DFT results

At the DFT-r2SCAN level, Pd substituting for Zn in inverse spinel dizinc stannate (P4122) (4a site, CN = 6 (O), d_avg = 2.13 Å) (remark: the spin is unsure) shows a number of unpaired spins in charge state +2 of 0.0, a number of unpaired spins in charge state +1 of 1, a number of unpaired spins in charge state 0 of 0.0 and a Pd local moment for q = +1 (PAW sphere) of 0.60 μB.

At the DD-PBE0 on HSE06 geometries level, N on O's site next to N on O's site in rutile GeO2 (P42/mnm) (charge 0, spin 1, about C2h symmetry, nucleus: Ge with 5 O at 1.86 to 1.92 Å and 1 N at 1.91 Å, 1.91 Å from the atom with the most spin, mean of 4 alike) shows a nuclear quadrupole coupling constant CQ of ⁷³Ge of 33.0 MHz and a Voronoi spin population of the atom of -0.006 electrons.